Relaxed structures from a DFT study of a Ge vacancy near the interface of SiO2 on Si0.75Ge0.25(110) strained to Si

They can include metastable forms and reference structures, such as a clean host or a free molecule. Learned potentials proposed many of the starting structures, and made any amorphous part.

A periodic cell (Ge23H6O73Si128, charge -4), relaxed in r2SCAN:
230
Lattice="10.8886 0 0 0 11.5491 0 -0.1192 0.8476 31.2664" pbc="T T T"
Si 1.509 4.108 0.573
Si 1.494 0.331 0.661
Si 7.942 2.171 0.669
Si 2.875 6.043 0.708
Si 7.979 6.085 0.653
Si 1.469 7.901 0.686
Si 2.73 9.888 0.746
Si 2.899 2.215 0.805
Si 8.076 9.941 0.838
Si 6.634 0.225 0.876
Si 6.689 4.145 0.871
Si 6.715 8.039 0.873
Si 0.006 0.31 2.54
Si 9.496 2.211 2.49
Si 0.029 4.129 2.485
Si 9.496 6.03 2.49
Ge 0.02 7.956 2.601
Si 4.02 6.054 2.749
Si 3.994 9.909 2.731
Si 9.537 9.931 2.653
Si 5.351 0.256 2.805
Si 4.046 2.193 2.817
Ge 5.401 7.995 2.826
Ge 5.41 4.135 2.85
Si 8.16 2.203 4.509
Si 1.29 4.175 4.53
Si 8.203 6.049 4.531
Si 1.248 0.279 4.579
Si 1.306 7.939 4.649
Ge 8.183 9.905 4.643
Si 6.783 0.297 4.65
Ge 2.623 2.211 4.689
Si 6.851 4.138 4.715
Si 2.692 6.05 4.672
Si 6.817 7.946 4.723
Ge 2.651 9.903 4.679
Si 10.855 0.246 6.546
Ge 9.475 2.182 6.522
Si 9.5 6.092 6.505
Si 5.455 0.262 6.599
Ge 4.088 2.231 6.646
Ge 0.003 4.161 6.552
Si 5.468 4.184 6.623
Si 5.428 7.943 6.634
Si -0.008 7.977 6.599
Si 4.092 9.887 6.613
Si 9.52 9.882 6.621
Si 4.02 6.048 6.652
Ge 8.083 6.065 8.444
Ge 1.388 0.277 8.492
Si 6.804 0.269 8.527
Si 8.093 2.23 8.495
Si 1.423 4.22 8.508
Si 1.406 7.91 8.498
Si 2.737 9.845 8.549
Si 8.117 9.865 8.52
Si 2.704 2.264 8.59
Si 6.704 4.123 8.615
Si 6.678 7.992 8.645
Ge 2.963 6.072 8.884
Si 9.507 2.208 10.39
Si 0.028 4.097 10.407
Ge 9.555 6.061 10.395
Si 0.049 8.01 10.429
Si 9.53 9.886 10.413
Si -0.036 11.82 10.434
Ge 5.349 11.809 10.442
Si 4.11 2.318 10.466
Ge 5.154 4.537 10.476
Si 5.189 7.631 10.485
Si 4.125 9.747 10.468
Si 2.914 6.074 11.952
Si 2.688 2.228 12.339
Si 8.112 2.224 12.294
Si 6.727 4.106 12.297
Si 1.426 4.232 12.313
Si 6.681 7.984 12.314
Si 1.388 11.81 12.329
Ge 8.106 6.055 12.364
Si 1.415 7.895 12.364
Si 2.712 9.864 12.365
Ge 8.137 9.87 12.361
Si 6.788 11.837 12.361
Ge 4.033 6.068 14.136
Ge 9.547 2.232 14.201
Si 0.045 4.167 14.231
Si 4.072 2.188 14.253
Si 5.428 4.105 14.258
Si 9.545 6.068 14.264
Si 0.007 7.972 14.283
Si 5.422 7.999 14.321
Si 9.506 9.85 14.326
Si 4.048 9.906 14.338
Ge 0.028 11.777 14.305
Si 5.42 11.826 14.285
Si 1.473 4.113 16.113
Si 2.792 2.175 16.217
Ge 8.207 2.196 16.22
Si 6.743 4.099 16.202
Si 2.773 6.037 16.175
Ge 8.091 6.06 16.165
Si 8.087 9.899 16.218
Si 6.76 11.821 16.224
Ge 1.332 7.963 16.303
Si 6.683 8.016 16.331
Si 2.729 9.921 16.338
Si 1.371 11.85 16.299
Si 0.201 4.195 18.021
Si 9.528 5.941 18.022
Si 9.672 2.33 18.126
Si 4.043 5.984 18.136
Si 9.419 9.973 18.119
Si 4.131 2.187 18.167
Si 5.467 4.114 18.172
Si 10.681 7.979 18.197
Si -0.024 11.819 18.212
Si 5.454 11.79 18.179
Si 5.296 7.941 18.312
Si 4 9.968 18.35
H 3.231 2.192 19.366
O 8.666 2.748 19.389
O 8.649 5.506 19.374
O 1.03 4.335 19.48
O 3.136 5.955 19.535
O 8.553 10.112 19.545
O 6.425 11.73 19.536
O 6.405 4.114 19.558
O 0.834 11.595 19.626
O 6.116 7.664 19.768
O 3.113 10.254 19.757
Si 7.982 4.126 19.894
Si 1.919 5.343 20.378
Si 7.437 10.856 20.423
Si 0.276 7.923 20.468
Si 1.752 10.642 20.548
O 1.044 6.568 20.98
O 1.038 9.264 21.021
H 9.857 7.924 21.162
Si 6.139 8.184 21.279
O 6.683 9.708 21.3
O 8.236 4.117 21.483
O 8.092 11.882 21.507
O 2.497 4.527 21.659
O 4.666 8.209 21.986
O 1.938 11.445 21.955
O 7.011 7.212 22.278
O 3.087 2.107 22.574
O 4.955 3.974 22.566
Si 3.352 3.7 22.708
Si 8.72 4.587 22.918
Si 7.704 0.818 22.989
O 6.609 1.999 23.014
O 9.201 6.139 23.013
Si 2.084 0.976 23.137
O 9.961 3.699 23.433
Si 8.125 7.268 23.465
Si 6.087 3.409 23.589
Si 4.491 8.329 23.584
O 8.458 8.863 23.642
O 0.707 1.672 23.651
O 9.035 1.253 23.779
O 7.374 4.365 23.825
O 7.026 11.15 23.782
O 3.277 9.31 23.955
H 0.47 9.594 24.077
Si 10.205 2.283 24.177
O 2.939 4.059 24.249
O 4.127 6.867 24.204
O 5.865 8.892 24.249
Si 7.264 9.697 24.398
O 2.694 11.778 24.449
O 0.854 9.886 24.907
O 5.339 3.265 25.032
O 7.833 6.856 25.03
Si 2.431 10.258 24.957
Si 3.892 3.798 25.542
Si 3.607 6.7 25.735
O 10.113 2.541 25.782
O 2.007 6.948 25.83
O 7.642 9.914 25.956
O 10.282 7.145 26.122
O 9.05 4.881 26.325
O 4.011 5.234 26.292
Si 8.802 6.481 26.281
O 3.252 2.686 26.504
O 2.896 10.048 26.496
H 6.725 12.244 26.473
O 4.364 7.848 26.571
Si 0.805 7.063 26.91
Si 9.46 3.449 26.961
Si 6.813 10.876 26.984
O 5.345 10.262 27.14
Si 4.092 9.28 27.279
O 8.137 2.8 27.639
O 8.119 7.05 27.624
O 1.375 1.331 27.8
O 0.884 5.791 27.883
O 1.03 8.334 27.865
Si 2.655 2.299 27.95
O 10.492 3.615 28.196
O 7.507 10.863 28.437
O 9.88 12.035 28.564
O 2.189 3.665 28.685
O 9.711 9.436 28.719
O 3.756 1.507 28.832
Si 0.805 4.495 28.827
O 3.882 8.913 28.836
O 7.385 4.963 28.891
Si 7.454 3.366 29.009
Si 7.419 6.562 29
Si 0.555 12.139 28.983
O 5.926 2.86 29.069
O 5.909 7.154 29.065
Si 0.39 9.194 29.064
O 1.139 10.631 29.106
Si 8.954 10.813 29.119
Si 4.804 2.083 29.933
Si 4.771 8.003 29.864
O 8.308 2.93 30.317
O 8.311 6.992 30.286
O 0.684 1.343 30.403
O 0.567 4.883 30.369
O 0.525 8.519 30.513
O 3.765 7.003 30.636
O 8.861 10.908 30.712
O 5.535 0.924 30.78
O 3.979 3.066 30.906
O 5.537 9.008 30.858
H 3.535 10.759 30.852
H 5.616 5.032 30.998

A periodic cell (Ge23H6O73Si128, charge -1, net moment 1 μB), relaxed in r2SCAN:
230
Lattice="10.8886 0 0 0 11.5491 0 -0.1192 0.8476 31.2664" pbc="T T T"
Si 1.464 0.348 0.642
Si 1.484 4.117 0.562
Si 7.902 2.189 0.663
Si 2.836 6.061 0.712
Si 7.931 6.104 0.652
Si 1.436 7.922 0.66
Si 2.696 9.907 0.729
Si 2.874 2.225 0.795
Si 8.044 9.961 0.82
Si 6.601 0.241 0.871
Si 6.646 4.16 0.866
Si 6.675 8.064 0.862
Si 10.855 0.335 2.528
Si 9.459 2.237 2.487
Si -0.011 4.152 2.473
Si 9.458 6.052 2.484
Ge 10.869 7.979 2.57
Si 9.504 9.953 2.638
Si 3.947 9.939 2.723
Si 5.313 0.28 2.8
Si 4.007 2.211 2.815
Ge 5.364 4.154 2.846
Si 3.984 6.077 2.762
Ge 5.354 8.025 2.817
Si 8.122 2.235 4.502
Si 1.245 4.194 4.517
Si 8.161 6.074 4.517
Si 1.179 0.309 4.58
Si 6.749 0.326 4.634
Si 1.254 7.974 4.612
Ge 8.139 9.935 4.619
Ge 2.572 2.23 4.677
Si 6.809 4.167 4.704
Si 2.628 6.081 4.668
Si 6.78 7.974 4.701
Ge 2.596 9.938 4.665
Ge 9.399 2.236 6.538
Ge 10.835 4.192 6.527
Si 9.443 6.119 6.494
Si 10.805 8.019 6.536
Si 5.43 0.292 6.58
Si 10.779 0.288 6.555
Ge 4.045 2.243 6.62
Si 5.42 4.193 6.611
Si 4.021 6.082 6.605
Si 5.391 7.996 6.61
Si 4.051 9.934 6.582
Si 9.447 9.916 6.608
Si 1.298 8.027 8.43
Ge 1.324 0.302 8.481
Si 6.78 0.303 8.503
Si 8.037 2.272 8.533
Si 1.323 4.162 8.499
Ge 8.069 6.085 8.462
Si 2.712 9.904 8.516
Si 8.089 9.895 8.543
Si 2.674 2.261 8.559
Si 6.623 4.197 8.618
Ge 2.697 6.114 8.639
Si 6.655 8 8.601
Si 10.84 0.283 10.444
Si 9.476 2.212 10.405
Si -0.01 4.104 10.424
Ge 9.54 6.079 10.402
Si 0.038 8.025 10.4
Si 9.517 9.903 10.421
Ge 5.421 0.335 10.454
Si 4.002 2.258 10.49
Si 4.057 9.943 10.466
Ge 5.188 4.324 10.628
Si 5.312 7.98 10.58
Si 3.615 6.32 10.933
Si 1.625 7.784 12.13
Si 8.125 2.214 12.322
Si 1.366 4.08 12.332
Si 2.692 2.151 12.413
Si 6.75 4.114 12.436
Ge 8.132 6.056 12.385
Si 2.735 9.851 12.393
Ge 8.182 9.884 12.387
Si 1.352 11.762 12.353
Si 6.805 11.838 12.404
Si 6.738 8.001 12.462
Ge 4.003 6.029 13.99
Ge 9.557 2.203 14.231
Si 0.194 7.846 14.165
Si 4.11 2.165 14.301
Si 0.071 4.134 14.28
Si 9.593 6.042 14.267
Si 9.624 9.757 14.29
Ge 0.039 11.746 14.333
Si 5.445 11.795 14.314
Si 5.421 4.115 14.359
Si 5.415 7.933 14.407
Si 4.08 9.87 14.366
Si 1.529 4.092 16.134
Si 2.86 5.995 16.113
Si 2.817 2.137 16.245
Si 6.792 4.067 16.246
Ge 8.14 6.032 16.171
Si 8.187 9.826 16.196
Si 6.848 11.759 16.201
Ge 8.243 2.164 16.256
Ge 1.395 7.902 16.274
Si 2.748 9.887 16.344
Si 1.393 11.818 16.316
Si 6.738 7.986 16.37
Si 0.241 4.166 18.036
Si 9.575 5.915 18.026
Si 4.087 5.95 18.117
Si 9.476 9.933 18.135
Si 4.195 2.139 18.169
Si 9.714 2.301 18.155
Si 5.509 4.084 18.212
Si 10.747 7.941 18.177
Si 5.528 11.742 18.158
Si 0.011 11.79 18.242
Si 5.333 7.907 18.342
Si 4.045 9.943 18.351
O 8.662 5.492 19.346
H 3.303 2.097 19.37
O 8.698 2.74 19.388
O 1.065 4.29 19.483
O 3.119 5.946 19.461
O 8.579 10.062 19.53
O 6.489 11.691 19.505
O 6.441 4.088 19.588
O 0.9 11.576 19.619
O 3.184 10.273 19.743
O 6.111 7.631 19.799
Si 8.021 4.116 19.92
Si 1.956 5.314 20.372
Si 7.479 10.821 20.431
Si 0.346 7.903 20.46
Si 1.822 10.635 20.56
O 1.075 6.533 20.969
O 1.129 9.233 20.972
H 9.902 7.928 21.1
Si 6.133 8.169 21.313
O 6.702 9.684 21.288
O 8.309 4.127 21.49
O 8.126 11.86 21.496
O 2.568 4.512 21.627
O 1.994 11.441 21.95
O 4.653 8.224 21.995
O 6.994 7.195 22.308
O 3.119 2.096 22.571
O 4.993 3.967 22.563
Si 3.394 3.684 22.707
Si 8.759 4.591 22.945
Si 7.735 0.814 22.98
O 6.641 1.996 22.99
O 9.207 6.155 23.036
Si 2.112 0.97 23.146
O 10.004 3.715 23.459
Si 8.109 7.26 23.496
O 0.738 1.678 23.648
Si 6.117 3.396 23.592
Si 4.462 8.337 23.598
O 8.433 8.852 23.674
O 9.064 1.264 23.759
O 7.405 4.351 23.829
O 7.046 11.154 23.772
O 3.216 9.276 23.973
Si 10.235 2.281 24.18
O 2.962 4.056 24.237
O 4.124 6.866 24.211
O 5.83 8.925 24.256
Si 7.243 9.707 24.412
O 2.718 11.778 24.462
H 0.397 9.215 24.736
O 0.804 10.078 24.828
O 5.358 3.256 25.032
Si 2.405 10.268 24.963
O 7.814 6.839 25.057
Si 3.908 3.793 25.535
Si 3.608 6.694 25.741
O 10.116 2.53 25.79
O 2.002 6.956 25.849
O 7.599 9.93 25.975
O 10.28 7.162 26.119
O 9.069 4.886 26.349
O 4.008 5.226 26.295
Si 8.802 6.48 26.294
O 3.258 2.688 26.503
O 2.878 10.022 26.5
H 6.64 12.252 26.471
O 4.366 7.833 26.589
Si 0.798 7.052 26.924
Si 9.461 3.439 26.962
Si 6.765 10.892 26.996
O 5.318 10.248 27.213
Si 4.068 9.261 27.29
O 8.126 2.81 27.646
O 8.131 7.052 27.647
O 1.37 1.334 27.796
Si 2.649 2.305 27.938
O 0.86 5.788 27.902
O 0.998 8.336 27.871
O 10.482 3.593 28.213
O 7.479 10.915 28.445
O 9.862 12.059 28.567
O 2.181 3.662 28.696
O 9.678 9.459 28.72
O 3.738 1.514 28.841
Si 0.791 4.481 28.827
O 3.827 8.877 28.849
O 7.376 4.973 28.934
Si 7.446 3.375 29.009
Si 7.412 6.572 29.009
Si 0.539 12.152 28.971
O 5.919 2.87 29.093
O 5.902 7.161 29.095
Si 0.356 9.209 29.054
O 1.111 10.642 29.125
Si 8.927 10.843 29.108
Si 4.784 2.092 29.93
Si 4.746 8.004 29.868
O 8.292 2.94 30.334
O 8.293 7.009 30.311
O 0.66 1.361 30.399
O 0.547 4.877 30.375
O 0.484 8.529 30.511
O 3.771 7.003 30.692
O 8.837 10.929 30.714
O 5.499 0.931 30.795
O 3.967 3.071 30.925
O 5.493 9.033 30.863
H 3.524 10.779 30.857
H 5.555 5.048 31.013

A periodic cell (Ge23H6O73Si128, charge +1, net moment 1 μB), relaxed in r2SCAN:
230
Lattice="10.8886 0 0 0 11.5491 0 -0.1192 0.8476 31.2664" pbc="T T T"
Si 1.501 0.328 0.622
Si 7.938 2.165 0.636
Si 1.519 4.096 0.552
Si 7.965 6.086 0.629
Si 2.866 6.04 0.718
Si 1.474 7.904 0.655
Si 2.733 9.887 0.71
Si 6.636 0.219 0.85
Si 2.912 2.203 0.779
Si 6.685 4.139 0.833
Si 6.708 8.043 0.843
Si 8.078 9.938 0.807
Si 0.004 0.303 2.508
Si 9.5 2.207 2.462
Si 0.024 4.126 2.461
Si 9.496 6.028 2.466
Ge 0.021 7.948 2.574
Si 9.542 9.922 2.628
Si 3.989 9.912 2.704
Si 5.362 0.245 2.79
Si 4.059 2.182 2.795
Ge 5.409 4.128 2.811
Si 4.025 6.049 2.774
Ge 5.392 7.996 2.803
Si 1.229 0.279 4.544
Si 8.167 2.199 4.471
Si 1.288 4.166 4.501
Si 8.204 6.044 4.496
Si 6.801 0.284 4.627
Ge 2.614 2.2 4.644
Si 1.303 7.942 4.622
Ge 2.638 9.905 4.645
Ge 8.197 9.885 4.617
Si 6.857 4.134 4.661
Si 2.67 6.046 4.691
Si 6.815 7.939 4.684
Si 10.838 0.242 6.516
Ge 9.457 2.187 6.499
Ge -0.013 4.162 6.503
Si 9.497 6.092 6.473
Si 5.452 0.258 6.551
Ge 4.07 2.209 6.59
Si 5.46 4.146 6.553
Si 0.008 7.952 6.577
Si 5.423 7.969 6.591
Si 4.076 9.9 6.565
Si 9.526 9.873 6.602
Si 4.072 6.043 6.652
Ge 8.119 6.072 8.424
Ge 1.332 0.256 8.467
Si 6.781 0.27 8.477
Si 2.688 2.2 8.521
Si 8.098 2.198 8.483
Si 1.335 4.099 8.511
Si 6.734 4.144 8.495
Si 1.373 7.968 8.53
Si 6.727 8.002 8.54
Si 2.737 9.864 8.503
Si 8.138 9.893 8.502
Ge 2.772 5.993 8.758
Si 9.469 2.187 10.387
Si -0.035 4.072 10.405
Ge 5.333 4.171 10.439
Ge 9.539 6.062 10.39
Si 0.002 8.025 10.425
Si 9.501 9.913 10.411
Si -0.041 11.818 10.43
Ge 5.422 11.816 10.436
Si 3.988 2.218 10.454
Si 5.43 7.996 10.502
Si 4.024 9.861 10.468
Si 2.741 6.041 12.093
Si 8.101 2.208 12.286
Si 1.365 4.136 12.289
Si 1.369 7.976 12.332
Si 1.333 11.806 12.349
Si 2.674 2.181 12.387
Si 6.739 4.144 12.377
Ge 8.136 6.068 12.371
Si 6.747 8.008 12.431
Si 2.707 9.899 12.409
Ge 8.168 9.915 12.38
Si 6.765 11.847 12.398
Ge 4.085 6.074 14.141
Ge 9.521 2.255 14.206
Si 4.057 2.178 14.289
Si 5.415 4.086 14.303
Si 0.043 4.181 14.26
Si 9.541 6.072 14.286
Si 0.019 7.961 14.304
Si 9.517 9.862 14.345
Ge 0.01 11.797 14.331
Si 5.416 11.83 14.316
Si 5.419 8.033 14.369
Si 4.031 9.926 14.377
Si 1.471 4.109 16.128
Si 2.744 6.043 16.147
Ge 8.211 2.213 16.235
Si 6.744 4.109 16.235
Ge 8.092 6.063 16.18
Si 8.096 9.895 16.229
Si 6.783 11.829 16.223
Si 2.786 2.174 16.25
Ge 1.321 7.975 16.329
Si 1.35 11.864 16.322
Si 6.689 8.014 16.368
Si 2.71 9.935 16.359
Si 0.195 4.198 18.049
Si 9.531 5.95 18.039
Si 4.043 5.998 18.121
Si 4.135 2.186 18.194
Si 9.665 2.336 18.157
Si 5.453 4.122 18.209
Si 10.688 7.976 18.226
Si 9.418 9.965 18.152
Si 5.482 11.802 18.189
Si -0.037 11.818 18.252
Si 5.287 7.952 18.355
Si 4.009 9.991 18.364
O 8.614 5.525 19.345
H 3.217 2.167 19.372
O 8.626 2.776 19.359
O 3.051 5.982 19.433
O 1.028 4.316 19.481
O 8.534 10.09 19.541
O 6.465 11.739 19.508
O 6.393 4.141 19.568
O 0.855 11.589 19.615
O 3.139 10.304 19.738
O 6.08 7.667 19.789
Si 7.97 4.152 19.926
Si 1.921 5.332 20.384
Si 0.304 7.925 20.512
Si 7.44 10.858 20.451
Si 1.783 10.662 20.574
O 1.037 6.547 20.98
O 1.102 9.255 20.979
H 9.864 7.955 21.151
Si 6.105 8.193 21.319
O 6.645 9.719 21.278
O 8.276 4.145 21.484
O 8.108 11.886 21.501
O 2.568 4.527 21.61
O 1.974 11.472 21.944
O 4.626 8.228 21.993
O 6.991 7.222 22.286
O 3.117 2.112 22.557
O 4.988 3.987 22.554
Si 3.392 3.699 22.705
Si 8.743 4.61 22.942
Si 7.728 0.836 22.996
O 6.639 2.021 22.985
O 9.195 6.174 23.008
Si 2.111 0.993 23.151
O 9.99 3.727 23.436
Si 8.105 7.283 23.484
O 0.739 1.705 23.633
Si 6.109 3.416 23.591
Si 4.446 8.348 23.603
O 8.42 8.876 23.657
O 9.063 1.278 23.762
O 7.393 4.378 23.827
O 7.035 11.173 23.776
O 3.203 9.288 23.977
Si 10.236 2.3 24.17
O 2.956 4.069 24.232
O 4.123 6.873 24.209
O 5.822 8.937 24.24
Si 7.232 9.723 24.412
O 2.719 11.792 24.456
O 0.801 10.113 24.842
H 0.371 9.256 24.861
O 5.35 3.267 25.025
O 7.829 6.856 25.045
Si 2.403 10.285 24.974
Si 3.903 3.802 25.532
Si 3.612 6.698 25.741
O 10.141 2.55 25.777
O 2.008 6.958 25.845
O 7.589 9.934 25.974
O 10.293 7.175 26.126
O 9.083 4.896 26.337
O 4.008 5.231 26.295
Si 8.815 6.49 26.282
O 3.257 2.69 26.495
O 2.89 10.033 26.507
H 6.636 12.253 26.498
O 4.373 7.838 26.586
Si 9.481 3.451 26.949
Si 0.812 7.05 26.927
Si 6.767 10.89 27.011
Si 4.071 9.259 27.299
O 5.325 10.242 27.253
O 8.148 2.808 27.625
O 8.135 7.053 27.635
O 1.389 1.32 27.794
Si 2.664 2.297 27.932
O 0.879 5.787 27.908
O 1.026 8.331 27.877
O 10.494 3.596 28.209
O 7.5 10.902 28.454
O 9.884 12.045 28.565
O 2.195 3.648 28.704
O 9.702 9.441 28.725
O 3.759 1.506 28.831
Si 0.809 4.475 28.822
O 7.409 4.963 28.942
O 3.829 8.852 28.858
Si 7.477 3.363 28.992
Si 7.433 6.562 28.996
Si 0.559 12.139 28.966
O 5.952 2.855 29.087
O 5.92 7.141 29.1
Si 0.379 9.196 29.059
O 1.132 10.631 29.146
Si 8.951 10.827 29.102
Si 4.814 2.076 29.912
Si 4.766 7.988 29.864
O 8.327 2.916 30.316
O 8.322 7.005 30.296
O 0.681 1.351 30.397
O 0.572 4.865 30.379
O 0.509 8.512 30.521
O 3.813 6.985 30.717
O 8.876 10.912 30.713
O 5.522 0.914 30.788
H 3.57 10.752 30.847
O 4.006 3.056 30.919
O 5.52 9.02 30.858
H 5.587 5.028 30.989

A periodic cell (Ge23H6O73Si128, charge +2), relaxed in r2SCAN:
230
Lattice="10.8886 0 0 0 11.5491 0 -0.1192 0.8476 31.2664" pbc="T T T"
Si 1.52 4.098 0.531
Si 1.503 0.329 0.598
Si 7.939 2.163 0.616
Si 7.97 6.083 0.617
Si 1.478 7.907 0.633
Si 2.87 6.04 0.677
Si 2.736 9.889 0.686
Si 6.64 0.218 0.837
Si 2.914 2.204 0.758
Si 6.689 4.137 0.816
Si 6.713 8.042 0.828
Si 8.083 9.938 0.788
Si 9.503 2.206 2.441
Si 0.025 4.123 2.441
Si 0.011 0.306 2.489
Si 9.504 6.028 2.452
Ge 0.025 7.951 2.553
Si 9.551 9.927 2.606
Si 4.035 6.052 2.724
Si 3.99 9.916 2.682
Si 5.364 0.249 2.777
Si 4.054 2.182 2.78
Ge 5.41 4.125 2.792
Ge 5.396 8.001 2.786
Si 8.175 2.2 4.45
Si 1.224 0.28 4.533
Si 1.288 4.163 4.48
Si 8.208 6.044 4.477
Si 6.803 0.29 4.612
Ge 2.614 2.198 4.632
Si 6.863 4.131 4.639
Si 2.658 6.051 4.616
Si 1.303 7.954 4.601
Ge 2.641 9.913 4.625
Ge 8.203 9.894 4.59
Si 6.83 7.948 4.657
Si 10.833 0.242 6.511
Si 5.46 0.262 6.541
Ge 9.455 2.188 6.485
Si 5.473 4.136 6.531
Ge -0.014 4.164 6.484
Si 4.104 6.047 6.529
Si 9.497 6.093 6.458
Si -0.006 7.962 6.548
Si 5.431 7.982 6.549
Si 4.079 9.91 6.546
Ge 4.072 2.21 6.576
Si 9.51 9.877 6.588
Ge 8.13 6.058 8.415
Ge 1.324 0.276 8.464
Si 6.783 0.266 8.473
Si 2.703 2.21 8.515
Si 8.106 2.196 8.482
Si 1.342 4.101 8.505
Si 6.738 4.137 8.486
Ge 2.713 6.049 8.491
Si 1.349 8.015 8.509
Si 6.714 7.968 8.512
Si 2.735 9.892 8.481
Si 8.124 9.881 8.506
Si 9.48 2.195 10.389
Si -0.018 4.088 10.412
Ge 9.536 6.062 10.392
Si 0.006 8.017 10.432
Si 9.496 9.899 10.41
Ge 5.428 11.816 10.437
Si 10.841 11.815 10.432
Si 3.988 2.228 10.46
Ge 5.377 4.175 10.454
Si 5.416 7.998 10.486
Si 3.988 9.857 10.468
Si 8.11 2.194 12.293
Si 1.37 4.136 12.311
Si 2.709 6.069 12.31
Si 2.679 2.184 12.398
Si 6.749 4.124 12.405
Ge 8.144 6.046 12.382
Si 1.351 8 12.363
Si 6.715 7.952 12.448
Si 2.7 9.912 12.429
Ge 8.137 9.887 12.367
Si 1.323 11.815 12.354
Si 6.761 11.835 12.407
Ge 9.515 2.246 14.224
Si 4.052 2.172 14.306
Si 5.421 4.07 14.336
Si 0.034 4.173 14.281
Ge 4.1 6.066 14.258
Si 9.536 6.066 14.305
Si 0.003 7.96 14.333
Ge -0.005 11.784 14.334
Si 5.417 11.828 14.331
Si 5.415 8.035 14.406
Si 9.489 9.849 14.353
Si 4.027 9.928 14.396
Si 1.46 4.098 16.149
Si 2.721 6.036 16.222
Ge 8.087 6.056 16.197
Si 8.092 9.896 16.249
Si 6.78 11.83 16.24
Si 2.775 2.164 16.263
Ge 8.215 2.209 16.258
Si 6.743 4.098 16.27
Si 1.335 11.853 16.331
Ge 1.308 7.977 16.358
Si 6.694 8.014 16.392
Si 2.704 9.931 16.376
Si 0.192 4.195 18.077
Si 9.525 5.945 18.058
Si 4.12 2.177 18.212
Si 9.666 2.33 18.184
Si 5.442 4.113 18.243
Si 4.038 5.996 18.176
Si 9.415 9.962 18.173
Si 5.475 11.801 18.204
Si 10.677 7.973 18.256
Si -0.04 11.811 18.272
Si 5.289 7.951 18.373
Si 4.008 9.986 18.38
O 8.589 5.516 19.344
H 3.195 2.15 19.383
O 8.61 2.767 19.366
O 1.044 4.326 19.491
O 3.062 6 19.494
O 8.521 10.089 19.549
O 6.46 11.742 19.516
O 6.38 4.123 19.599
O 0.864 11.581 19.621
O 3.141 10.295 19.75
O 6.093 7.672 19.795
Si 7.961 4.142 19.946
Si 1.919 5.336 20.423
Si 0.297 7.926 20.545
Si 7.433 10.863 20.466
Si 1.789 10.659 20.591
O 1.018 6.542 21.008
O 1.105 9.254 20.995
H 9.852 7.97 21.172
Si 6.107 8.194 21.331
O 6.636 9.724 21.288
O 8.296 4.141 21.494
O 8.107 11.894 21.503
O 2.558 4.521 21.641
O 1.985 11.479 21.95
O 4.624 8.221 21.991
O 6.998 7.222 22.287
O 3.136 2.112 22.571
O 4.993 3.997 22.567
Si 3.4 3.7 22.729
Si 7.734 0.845 23.002
O 6.647 2.031 22.99
Si 8.756 4.616 22.954
O 9.204 6.18 23.008
Si 2.123 0.997 23.161
O 10.004 3.736 23.446
Si 8.112 7.287 23.486
O 0.751 1.713 23.632
Si 6.118 3.425 23.602
Si 4.446 8.347 23.603
O 8.423 8.882 23.654
O 9.076 1.284 23.755
O 7.402 4.386 23.832
O 7.043 11.181 23.78
O 3.2 9.283 23.973
Si 10.248 2.304 24.17
O 4.135 6.87 24.211
O 5.823 8.945 24.229
O 2.965 4.068 24.253
Si 7.234 9.727 24.41
O 2.722 11.788 24.463
O 0.794 10.115 24.827
H 0.355 9.262 24.862
O 5.365 3.272 25.038
O 7.836 6.861 25.045
Si 2.395 10.279 24.969
Si 3.919 3.807 25.549
Si 3.629 6.701 25.746
O 10.151 2.545 25.778
O 2.024 6.96 25.847
O 7.585 9.931 25.975
O 10.306 7.174 26.115
O 9.094 4.895 26.329
O 4.026 5.237 26.309
Si 8.829 6.49 26.275
H 6.664 0.718 26.495
O 3.274 2.694 26.511
O 2.871 10.023 26.504
O 4.389 7.849 26.583
Si 9.484 3.449 26.941
Si 0.822 7.044 26.92
Si 6.766 10.899 27.002
O 5.309 10.278 27.224
Si 4.073 9.273 27.284
O 8.145 2.81 27.61
O 8.155 7.049 27.632
O 1.388 1.317 27.785
Si 2.663 2.292 27.935
O 0.885 5.775 27.894
O 1.028 8.319 27.882
O 10.489 3.59 28.21
O 7.486 10.892 28.454
O 9.876 12.041 28.546
O 2.189 3.637 28.718
O 9.696 9.436 28.712
O 3.749 1.496 28.842
Si 0.805 4.469 28.813
O 3.842 8.871 28.847
O 7.404 4.961 28.943
Si 0.55 12.136 28.95
Si 7.475 3.361 28.975
Si 7.443 6.561 28.984
Si 0.372 9.193 29.048
O 5.952 2.847 29.076
O 5.934 7.151 29.087
O 1.123 10.628 29.142
Si 8.945 10.823 29.084
Si 4.772 7.991 29.841
Si 4.817 2.071 29.904
O 8.326 2.912 30.301
O 8.33 7.001 30.29
O 0.668 1.348 30.384
O 0.561 4.867 30.371
O 0.495 8.515 30.516
O 3.809 6.978 30.675
O 8.881 10.913 30.7
O 5.524 0.908 30.783
H 3.58 10.753 30.829
O 4.023 3.058 30.919
O 5.513 9.012 30.859
H 5.584 5.035 30.978
